First-principles data

HSE06 gives H_i point defect near the interface of a-Al₂O₃ on a-InGa₃Zn₂O₈ (0.6 Å into the amorphous Al2O3 from interface 1, bonded to 1 O at charge +1, bonded to 2 O at charge -1) (remark: one site in one model; shallow levels aren't counted) a stable charge q between the valence and conduction band edges of a-InGa₃Zn₂O₈ of 1 e.